Computed values

[ωB97M-V//ωB97X-D3(BJ)] product complex of the gas-phase protolysis Rh(Me-amd)(CO)2 + CH3SH → Rh(CH3S)(CO)2 + HMe-amd, singlet; HMe-amd: N,N'-dimethylacetamidine, Me-amd: N,N'-dimethylacetamidinate (remark: not checked against measurements): enthalpy at 298 K relative to the separated reactants = -96.9 kJ/mol
[PBEsol ΔSCF on HSE06 geometries] Hf0.5Zr0.5O2/SiO2/Si(001), O atom (bonded to 1 H at 0.97 Å, 1 Si at 1.68 Å and 1 Zr at 2.36 Å; bonded to the added H; 0.3 Å into the amorphous Hf0.5Zr0.5O2 from the SiO2/Hf0.5Zr0.5O2 interface nearest the channel's lower face) at interstitial H (charge +1; 1.0 Å into the amorphous Hf0.5Zr0.5O2 from the SiO2/Hf0.5Zr0.5O2 interface nearest the channel's lower face) in a stack (remark: atoms' shifts narrowly missed their lab check; one small model of the interface; a final state kept from drawing electrons into an empty level; without the defect, a final state kept from drawing electrons into an empty level): core-level O 1s binding-energy shift (relative to the same atom without the defect) = 2.95 eV, initial-state part of the O 1s shift (relative to the same atom without the defect) = 2.20 eV, final-state (screening) part of the O 1s shift (relative to the same atom without the defect) = 0.75 eV
[r2SCAN ΔSCF on HSE06 geometries] (001)Si/SiO2 structure (model no. 3), Si atom (bonded to 4 Si at 2.45 to 2.50 Å; 1.7 Å from the defect's centre; 3.4 Å into the Si from the interface) at a Si vacancy with added H (charge -1; 3.0 Å into the Si from the interface) in a stack (remark: atoms' shifts narrowly missed their lab check; one small model of the interface; atoms move off their sites; the frozen core made Si's shifts 12% too large in test molecules): core-level Si 2p binding-energy shift (relative to the mean line inside the Si without the defect) = -0.36 eV
[PBEsol on HSE06 geometries] zinc-blende InP (F-43m), P on In's site next to P on In's site, charge +1, spin 1/2, about C1 symmetry, nucleus: In with 4 P at 2.54 to 2.67 Å, 2.55 Å from the atom with the most spin (remark: this charge is never the stable one; the isotropic part lacks core polarization): isotropic ¹¹⁵In hyperfine coupling a = 227 MHz, axial ¹¹⁵In hyperfine coupling b (A∥ = a + 2b) = 9.39 MHz
[PBEsol on r2SCAN geometries] orthorhombic Hf0.5Zr0.5O2 between TiN(111) electrodes, O vacancy (4.4 Å into the orthorhombic Hf0.5Zr0.5O2 from the electrode's outer plane that the polarization points towards; nearest its centre are Hf at 1.6 Å, Zr at 1.9 Å and Hf at 2.0 Å) in a stack (remark: atoms' shifts narrowly missed their lab check; one small model of the interface; the stack's own moments are left out): initial-state O 1s binding-energy shift caused by the defect (one atom 3.2 Å from the defect's centre, the highest in value of 3 sorts there) = 0.29 eV, initial-state Zr 3d binding-energy shift caused by the defect (one atom 3.3 Å from the defect's centre) = -0.52 eV, initial-state O 1s binding-energy shift caused by the defect (one atom 3.3 Å from the defect's centre) = 0.15 eV, initial-state O 1s binding-energy shift caused by the defect (one atom 3.4 Å from the defect's centre) = -0.05 eV, initial-state Hf 4f binding-energy shift caused by the defect (one atom 3.5 Å from the defect's centre) = -0.14 eV
[rev-vdW-DF2] reaction Mo(PF3)6* → Mo(PF3)5* + PF3* on Si-terminated tetragonal MoSi2(112) precovered with 1.8 PF3 per nm², 1.65 nm² cell (remark: this method missed its lab check on clean surfaces' barriers; the layer rearranges into a lower form than its reference; counts from the reactant's rearranged layer): activation barrier from the adsorbed reactant = 1.23 eV
[optB86b-vdW on r2SCAN geometries] vanadium nitride (P-6m2), diffusion of interstitial Be (remark: not checked against measurements): migration barrier (in all three dimensions) = 4.92 eV, solution energy at the highest saddle (against bulk Be) = 6.82 eV
[r2SCAN on r2SCAN+rVV10 geometries] amorphous MgSiO3, one Ar atom, at one cell's lowest site, centred 2.69 Å from the nearest atom of the undisturbed glass, closest contact Ar to O 2.82 Å (remark: not checked against measurements; a learned potential made the glass): solution energy (from the free gas, negative if bound) = 0.20 eV
[PBEsol on HSE06 geometries] corundum (aluminum oxide), F_O–Ge_Al center, charge +1, spin 1/2, about C1 symmetry, nucleus: Al with 6 O at 1.86 to 1.97 Å, 3.55 Å from the atom with the most spin (remark: this charge is never the stable one): quadrupole coupling eQVzz/h of ²⁷Al = 1.96 MHz, net spin on the atom (in its Voronoi cell) = 0.004 electrons
[r2SCAN ΔSCF on r2SCAN+rVV10 geometries] amorphous HfO2 with 6.7 F atoms/nm², surface Hf atom (bonded to 5 F and O, and to N of the adsorbate; 1.7 Å below the adsorbate-free surface's top heavy atom) beside intact adsorbed N2H4, coverage 0.84 per nm² (remark: its lab check passed, but had no case like this; one small patch, and a learned potential made the glass; the surface is metastable, as it has a lower form; a bond of the surface opens; less sure for a transition metal in a compound): core-level Hf 4f7/2 binding-energy shift (relative to the substrate's own line) = 1.34 eV, initial-state part of the Hf 4f7/2 shift (relative to the substrate's own line) = 0.76 eV, final-state (screening) part of the Hf 4f7/2 shift (relative to the substrate's own line) = 0.58 eV
[G0W0@ωB97X-D3(BJ)//ωB97X-D3(BJ)] gaseous Ru(allyl)I(CO)3, name: (allyl)tricarbonyliodoruthenium (remark: not checked against measurements): binding energy of occupied level 7 (counted from the highest, with levels of like energy grouped) = 14.0 eV, binding energy of occupied level 8 (counted from the highest, with levels of like energy grouped) = 15.3 eV, binding energy of occupied level 9 (counted from the highest, with levels of like energy grouped) = 16.2 eV, binding energy of occupied level 10 (counted from the highest, with levels of like energy grouped) = 16.3 eV, binding energy of occupied level 11 (counted from the highest, with levels of like energy grouped) = 16.6 eV, binding energy of occupied level 12 (counted from the highest, with levels of like energy grouped) = 17.1 eV
[r2SCAN meta-GGA] low-density non-crystalline InGaZnO4 (mass density 5.53 g/cm³), In atom (bonded to 4 O; to 5 O without the defect; 2.51 Å from the defect) at an O vacancy with one H 2.5 Å away (charge -1; as H on metal; the missing O was bonded to 4 In; the metals nearest to the vacant site are In at 1.9 Å, In at 2.0 Å, In at 2.5 Å, In at 2.7 Å and Ga at 3.6 Å) (remark: such values missed their lab check, which had only other elements; a learned potential made the glass; metals trap two of the electrons, and in HSE06 such forms are almost never as stable as charge +1; includes a lasting rearrangement of the glass): quadrupole coupling C_Q of ¹¹⁵In = 274 MHz, field-gradient asymmetry η = 0.31
[r2SCAN ΔSCF] monoclinic gallium(III) oxide, F_O–In_Ga center, charge +1, on the Ga site with 6 O at 1.94 to 2.07 Å and the O site with 3 Ga at 1.84 to 1.94 Å, atom: F with 2 Ga at 1.93 to 2.19 Å and 1 In at 2.23 Å, part of the defect (remark: such values missed their lab check, which had only other elements): core-level F 1s binding-energy shift (relative to F on O's site at charge +1) = 0.11 eV, initial-state part of the F 1s shift (relative to F on O's site at charge +1) = 0.11 eV, final-state (screening) part of the F 1s shift (relative to F on O's site at charge +1) = 0.00 eV
[r2SCAN meta-GGA] amorphous In-Ga-Zn oxide (In:Ga:Zn = 1:3:2), Ga atom (neighbours O at 1.82, 1.82, 1.83 and 1.84 Å; nearest metal Ga at 2.81 Å; 2.44 Å from the defect) at interstitial H (charge +1; as a hydroxyl; nearest metals Ga at 2.4 Å, Zn at 2.6 Å, Ga at 2.7 Å, Ga at 2.9 Å and Zn at 3.0 Å) (remark: not checked against measurements; a learned potential made the glass; without the cell's charged background, about 0.2 eV higher per unit of positive charge; with the core hole its sign may differ): initial-state Ga 1s binding-energy shift (relative to its element's mean in the defect-free film) = 0.33 eV, initial-state Ga 1s binding-energy shift (relative to the same atom without the defect) = 0.35 eV
[r2SCAN meta-GGA] germanium (Fd-3m), Ag replacing Ge at the 90° Lomer dislocation, Burgers vector 1/2⟨110⟩, line along ⟨110⟩, glide plane (001), core structure: 5/7 ring, one defect per 16.1 Å of line (remark: the crystal between the cell's cores is strongly sheared): distance from Ag to its nearest atom (at the core, charge -1) = 2.51 Å, Löwdin charge of Ag (at the core, charge -1) = 0.70 e, distance of its best site from the core's centre (charge -1) = 4.9 Å, excess Voronoi volume of its best site in the clean core (charge -1) = 2.5 %
[transition-state theory on r2SCAN on r2SCAN+rVV10 geometries] a-Zr2Al2O7, one triplet O2 molecule (remark: not checked against measurements; a learned potential made the glass; the search can miss sites where the gas takes an electron or reacts; for the intact gas, which may also react with the glass; may be too low, as a cell with no path isn't counted; uncertain by an order of magnitude or more; a real film may be far more permeable; in some cells the gas is partly an ion, which semilocal DFT favours, or some of the gas's spin passes to the glass, or a lower path may be missing): log10 of the permeability in mol/(m s Pa) (dilute gas, 25 °C, median over 3 cells) = -95.7, log10 of the permeability in mol/(m s Pa) (dilute gas, 200 °C, median over 3 cells) = -66.1, log10 of the permeability in mol/(m s Pa) (dilute gas, 400 °C, median over 3 cells) = -51.0